Simulation summary

The (20-21) surface of Ca2K2Ge2O7 (P-31m) was studied in r²SCAN, where its E_surf equals 0.9 J/m^2.
Within r²SCAN+rVV10, the (103) surface of SnGa4As2Se (I-42m) is found to have an E_surf of 0.8 J/m^2.
The (100) surface of nickel tin fluoride (NiSnF4) (C2/c) was studied in r²SCAN+U, where its E_surf equals 0.1 J/m^2.
Within r²SCAN+rVV10, the (0001) surface of Zr2N2S (P63/mmc) is found to have an E_surf of 1.4 J/m^2.